First-principles data

With DFT (PBEsol), we obtain for Sn₂Sc₄S₇N (Fmm2) (close pair) (remark: doubtful: the reference from which the result counts may be unsound) an E_int of the pair (< 0 for attraction) of 1.599 eV.
Calculations on Ir₄SeO₇ (P1) (far pair) with HSE12s (remark: doubtful: it includes the strain energy of another functional's geometry) yield an E_int of the pair (< 0 for attraction) of -0.744 eV.
Calculations on the Pd-Pt-Al compound PdPt₉Al₆ (Pm) (far pair) with hybrid DFT (HSE06) (remark: doubtful: it includes the strain energy of another functional's geometry) yield an E_int of the pair (< 0 for attraction) of -0.032 eV.
With r²SCAN+rVV10, we obtain for the Ta-Mo-Ir compound TaMo₁₁Ir₄ (Immm) (close pair) (remark: doubtful: it includes the strain energy of another functional's geometry) an E_int of the pair (< 0 for attraction) of 0.188 eV.